Simulation summary

## As dangling bond backed by one each of As, Ga and In, with an OH group added, near the interface of Al2O3 on As-terminated In0.5Ga0.5As(001), in In0.5Ga0.5As, 1.3 Å from the lower As-terminated In0.5Ga0.5As(001)/Al2O3 interface (no. 2)
DFT-HSE06 results
remark: one site in one model; shallow levels aren't counted; a lower structure may be missing; the passivant also bonds to other atoms; the passivant doesn't stay bonded at the defect; the defect moves or rebonds away from this site; its depth differs with its charge
stable charge with the Fermi level at the VBM of In0.5Ga0.5As: 0.00 e
stable charge with the Fermi level at the CBM of In0.5Ga0.5As: -2 e

## In_P near the interface of pseudomorphic In0.5Ga0.5As on InP(001), 2.1 Å deep in InP, measured from interface 1, 4-fold coordinated by In
DFT-HSE06 results
remark: one site in one model; shallow levels aren't counted
stable charge with the Fermi level at the VBM of In0.5Ga0.5As: 1 e
stable charge with the Fermi level at the CBM of In0.5Ga0.5As: -1 e